{"compound": "rhombohedral ordered Zr0.75Hf0.25Se2", "space_group": "R-3m, rhombohedral", "method": "PBEsol", "density of states within about 0.4 eV of the Fermi energy [states/eV per atom]": 0.356}
{"compound": "rhombohedral ordered Hf0.5Zr0.5Mo2N3", "space_group": "R3, rhombohedral", "system": "biaxial ε∥ = +1.6%, (0001) plane", "method": "rSCAN", "density of states within about 0.4 eV of the Fermi energy [states/eV per atom]": 0.445}
{"compound": "monoclinic IrPd2Ni5Si8", "space_group": "Pm, monoclinic", "system": "under uniaxial strain of +1.5% in the [100] direction", "method": "PBE", "density of states within about 0.4 eV of the Fermi energy [states/eV per atom]": 0.312, "strain energy [meV atom⁻¹]": 1.252, "stress along the uniaxial loading direction (positive for tension) [GPa]": 1.859}
{"compound": "SrHf2W2S6", "space_group": "P4/mmm", "method": "PBEsol", "density of states within about 0.4 eV of the Fermi energy [states/eV per atom]": 0.299}
{"compound": "orthorhombic Ba2LaCu2BiO7", "space_group": "Pmm2, orthorhombic", "method": "PBE", "remark": "doubtful", "density of states within about 0.4 eV of the Fermi energy [states/eV per atom]": 0.228}
{"compound": "Ta2NbTiN4", "space_group": "P3m1", "system": "+1% biaxial strain in the (0001) plane", "method": "PBE", "density of states within about 0.4 eV of the Fermi energy [states/eV per atom]": 0.318}
{"compound": "trigonal HfTiVN3", "space_group": "P-3m1, trigonal", "system": "ordering with P-3m1 symmetry, 33% of pairs unlike", "method": "PBE", "density of states within about 0.4 eV of the Fermi energy [states/eV per atom]": 0.534}
{"compound": "tetragonal Ba3Nb2SnO9", "space_group": "P4/mmm, tetragonal", "system": "under 4 GPa pressure", "method": "optB88-vdW", "density of states within about 0.4 eV of the Fermi energy [states/eV per atom]": 0.184}
{"compound": "GeSiC2", "space_group": "P3m1", "method": "optB86b-vdW", "density of states within about 0.4 eV of the Fermi energy [states/eV per atom]": 0.178}
{"compound": "Au2N3I", "space_group": "R-3m", "method": "PBEsol", "density of states within about 0.4 eV of the Fermi energy [states/eV per atom]": 0.412}
{"compound": "orthorhombic LuVIn", "space_group": "Fmm2, orthorhombic", "method": "revPBE", "density of states within about 0.4 eV of the Fermi energy [states/eV per atom]": 0.622, "largest atomic spin magnetic moment [μB]": 2.353}
{"compound": "monoclinic Hf3Zr4N7", "space_group": "C2/m, monoclinic", "system": "biaxial ε∥ = +3%, (100) plane", "method": "PBE", "density of states within about 0.4 eV of the Fermi energy [states/eV per atom]": 0.337, "strain energy [meV atom⁻¹]": 29.04, "mean in-plane stress σ∥ (positive = tensile) [GPa]": 12.91}
{"compound": "MnFePtNi9", "space_group": "P3m1", "system": "-2.4% biaxial strain in the (0001) plane", "method": "PBE", "density of states within about 0.4 eV of the Fermi energy [states/eV per atom]": 1.079, "spin polarization near EF [%]": -34.09, "largest atomic spin magnetic moment [μB]": 3.171}
{"compound": "ZrTi7N4", "space_group": "Cm", "method": "PW91", "density of states within about 0.4 eV of the Fermi energy [states/eV per atom]": 0.539}
{"compound": "monoclinic FeNiO2", "space_group": "C2/m, monoclinic", "method": "LDA", "remark": "doubtful", "density of states within about 0.4 eV of the Fermi energy [states/eV per atom]": 0.801}
{"compound": "orthorhombic WCoSi", "space_group": "Pnma, orthorhombic", "method": "PBE", "remark": "doubtful: the average over energy may be far from the value at the Fermi level itself, and can even change the other way", "density of states within about 0.4 eV of the Fermi energy [states/eV per atom]": 0.715}